GGA-PBEsol predicts that a 2D sheet of WNbTe4 (remark: doubtful: the average over energy may be far from the value at the Fermi level itself, and can even change the other way) has a density of states within about 0.2 eV of the Fermi energy of 0.657 states/eV per atom.

AM05 gives WTiC2 [#166] (using the ZrWC2 cell parameters) a density of states within about 0.2 eV of the Fermi energy of 0.370 states/eV per atom and an average band velocity magnitude at E_F of 5.202 10⁵ m/s.

LDA (VWN) gives SnPbMg [#69] a density of states within about 0.2 eV of the Fermi energy of 0.478 states/eV per atom.

WC predicts that NiAu2InSn [P3m1] (at 4.5 GPa) has a density of states within about 0.2 eV of the Fermi energy of 0.399 states/eV per atom.

r²SCAN predicts that NiCrSe2 [#164] (P = 2.5 GPa) has a density of states within about 0.2 eV of the Fermi energy of 0.334 states/eV per atom, an average band velocity magnitude at E_F of 3.412 10⁵ m/s, a spin polarization P close to the Fermi level of 99.56 % and a largest on-site spin moment of 3.156 μB.

rev-vdW-DF2 predicts that FeB-type titanium monosilicide [#62] (+3% uniaxial deformation along [001]) has a density of states within about 0.2 eV of the Fermi energy of 0.352 states/eV per atom.

r²SCAN gives Al3Cu4Ru3 [#6] (P = 5 GPa) a density of states within about 0.2 eV of the Fermi energy of 0.494 states/eV per atom.

LDA (VWN) gives Cd2SeTe [#187] a density of states within about 0.2 eV of the Fermi energy of 0.183 states/eV per atom and an average band velocity magnitude at E_F of 3.866 10⁵ m/s.

LDA gives β-LiAl [Fd-3m] a density of states within about 0.2 eV of the Fermi energy of 0.181 states/eV per atom and an average band velocity magnitude at E_F of 5.534 10⁵ m/s.

LDA gives Fe4Cr [#12] (+3.6% uniaxial deformation along [001]) a density of states within about 0.2 eV of the Fermi energy of 0.920 states/eV per atom, a spin polarization P close to the Fermi level of 22.08 % and a largest on-site spin moment of 2.139 μB.

rSCAN predicts that GeInSbSe4 [#119] (remark: doubtful) has a density of states within about 0.2 eV of the Fermi energy of 0.115 states/eV per atom.

WC predicts that LaSc3N [#221] has a density of states within about 0.2 eV of the Fermi energy of 1.290 states/eV per atom.

GGA-PBEsol predicts that SnSi3C2Ge2 [#6] (P = 20 GPa) has a density of states within about 0.2 eV of the Fermi energy of 0.210 states/eV per atom.

WC gives VNbN2 [#25] a density of states within about 0.2 eV of the Fermi energy of 0.138 states/eV per atom.

r²SCAN gives Ta2Nb4CN2 [C2] a density of states within about 0.2 eV of the Fermi energy of 0.304 states/eV per atom.

GGA-PBEsol predicts that Fe3Pd2 [I4/mmm] (remark: doubtful) has a density of states within about 0.2 eV of the Fermi energy of 0.743 states/eV per atom and a spin polarization P close to the Fermi level of -33.27 %.

GGA-PBE gives SnAu2 [#194] a density of states within about 0.2 eV of the Fermi energy of 0.323 states/eV per atom.

When Fe0.5Ni0.5 (alloy, Fm-3m) is measured, the ordered moment is 2.54 μB (single crystal, for Fe, 300 K, disordered, neutron scattering). WC predicts that FeNi [#221] has a density of states within about 0.2 eV of the Fermi energy of 1.586 states/eV per atom, an average band velocity magnitude at E_F of 2.631 10⁵ m/s, a spin polarization P close to the Fermi level of -78.72 % and a largest on-site spin moment of 2.703 μB.

GGA-PBE predicts that CoPtSi [#194] has a density of states within about 0.2 eV of the Fermi energy of 0.560 states/eV per atom.

In the lab, W (Im-3m) shows a shear modulus of 152 GPa (single crystal, same in all directions), a Young's modulus of 406 GPa (bcc, 298 K), a C11 of 502 GPa (single crystal, 298 K) and a C12 of 198 GPa (cubic, single crystal, 293 K). SCAN gives wolfram a density of states within about 0.2 eV of the Fermi energy of 0.408 states/eV per atom, an average band velocity magnitude at E_F of 9.072 10⁵ m/s, a Hill-averaged shear modulus G_H of 156.0 GPa, a polycrystalline Young's modulus (Hill) of 406.2 GPa, a single-crystal elastic constant C11 of 588.6 GPa and a single-crystal elastic constant C12 of 219.7 GPa.

LDA gives CoRuMo2 [#156] (remark: doubtful: the average over energy may be far from the value at the Fermi level itself, and can even change the other way) a density of states within about 0.2 eV of the Fermi energy of 1.075 states/eV per atom.

LDA gives hcp elemental cadmium [#194] (P = 4 GPa) a density of states within about 0.2 eV of the Fermi energy of 0.194 states/eV per atom and an average band velocity magnitude at E_F of 14.42 10⁵ m/s.

GGA-PBEsol gives LaInN2 [P4/mmm] (at 6 GPa) a density of states within about 0.2 eV of the Fermi energy of 0.312 states/eV per atom and an average band velocity magnitude at E_F of 3.153 10⁵ m/s.

GGA-PBE predicts that Cd2AgZn [Fm-3m] has a density of states within about 0.2 eV of the Fermi energy of 0.239 states/eV per atom, an average band velocity magnitude at E_F of 13.42 10⁵ m/s, a single-crystal elastic constant C11 of 55.32 GPa, a single-crystal elastic constant C12 of 67.06 GPa and a single-crystal elastic constant C44 of 24.92 GPa.

GGA-PBEsol gives WMoN2 [P-3m1] (+2.25% shear strain between [0001] and [1-100]) a density of states within about 0.2 eV of the Fermi energy of 0.455 states/eV per atom and an average band velocity magnitude at E_F of 7.162 10⁵ m/s.

optB88-vdW gives SiGe5C2 [#156] a density of states within about 0.2 eV of the Fermi energy of 0.287 states/eV per atom.

LDA predicts that NiCo2FeB2 [#8] has a density of states within about 0.2 eV of the Fermi energy of 1.109 states/eV per atom, a spin polarization P close to the Fermi level of -42.58 % and a largest on-site spin moment of 1.667 μB.

optB88-vdW predicts that Pt2Si3C3Sn2 [#156] has a density of states within about 0.2 eV of the Fermi energy of 0.289 states/eV per atom.

GGA-PBE predicts that titanium monoaluminide [#187] (under biaxial strain of +1% in the (0001) plane) has a density of states within about 0.2 eV of the Fermi energy of 1.327 states/eV per atom, an average band velocity magnitude at E_F of 2.845 10⁵ m/s, an elastic strain energy of 1.488 meV atom⁻¹ and an average in-plane normal stress (+ tensile, − compressive) of 1.829 GPa.

SCAN gives CuAl3 [P4/mmm] a density of states within about 0.2 eV of the Fermi energy of 0.293 states/eV per atom and an average band velocity magnitude at E_F of 11.32 10⁵ m/s.

r²SCAN gives AlCuAu [#156] (P = 9 GPa) a density of states within about 0.2 eV of the Fermi energy of 0.273 states/eV per atom and an average band velocity magnitude at E_F of 9.477 10⁵ m/s.

LDA predicts that AlTi5I2 [#139] (-2% uniaxial deformation along [001]) (remark: doubtful: the average over energy may be far from the value at the Fermi level itself, and can even change the other way) has a density of states within about 0.2 eV of the Fermi energy of 1.034 states/eV per atom.